{"compound": "bulk AlAs (F-43m) in which 3.12% of the aluminum sites are occupied by germanium (impurity density 6.8×10²⁰ cm⁻³)", "system": "periodically repeated neutral dopants, lattice constants fixed at the undoped r2SCAN values, no SOC", "method": "LAK on r2SCAN geometries", "remark": "not checked against measurements", "mean energy of the minority-spin Ge s level in the conduction band (above the valence band edge) [eV]": 2.27, "bottom of the minority-spin Ge s level in the conduction band (above the valence band edge) [eV]": 2.03, "top of the minority-spin Ge s level in the conduction band (above the valence band edge) [eV]": 2.38, "filling of the minority-spin Ge s level in the conduction band [%]": 2, "share on Ge of the minority-spin Ge s level in the conduction band [%]": 29}